Calculated properties

α-Al2O3 in R-3c, interstitial Rh, charge -1, atom: O with 4 Al at 1.85 to 2.33 Å, 1 Rh at 2.00 Å and 2 O at 2.17 to 2.34 Å, part of the defect by r2SCAN ΔSCF (remark: such values missed their lab check) → binding-energy shift of the O 1s photoemission peak from its position in the defect-free material -1.64 eV, initial-state contribution to the O 1s core-level shift relative to the perfect crystal -1.12 eV, final-state term of the O 1s CLS (referenced to the defect-free bulk) -0.52 eV
interstitial H in a stack of monoclinic HfO2(001) between TaN(001) electrodes, 8.6 Å from the electrode's outer plane at interface 1, in the monoclinic HfO2, 7.5×10¹³ per cm² by r²SCAN (remark: one site in one model; another charge is nearly as low) → Bader electron transfer from the defect to the electrode 0.04, Q_Bader(H) -0.59 e, distance from the H atom to its nearest bonded neighbour, Hf 2.04 Å
In1 La1 Pd2 in P6₃/mmc, no. 194, r2SCAN structure by r2SCAN + SOC + Boltzmann transport with a constant mean free path (remark: the same calculation in r2SCAN missed its lab check) → ordinary low-field Hall coefficient RH for B ∥ a at 295 K (negative for electrons) -2.63 ×10⁻¹⁰ m³/C, low-field ordinary RH (295 K, H ∥ c) -2.03 ×10⁻¹⁰ m³/C, orientation-averaged normal Hall coefficient at 295 K (low field, negative for n-type conduction) -2.43 ×10⁻¹⁰ m³/C
α-quartz silicon(IV) oxide in P3₂21, no. 154, defect pair of As incorporated on the Si sublattice and an interstitial H atom, net spin 1 μB at charge +1 and 0 μB at charge 0, in a metastable form at charge +1 by r²SCAN (remark: it has rearranged away from the named sites; one charge is never the lowest (negative U); from an extrapolated curve; such values missed their lab check) → reorganisation energy λ for q = +1, starting at the q = 0 equilibrium geometry 0.98 eV, electron–phonon coupling strength (Huang–Rhys factor) in charge state +1, from the geometry of charge state 0 19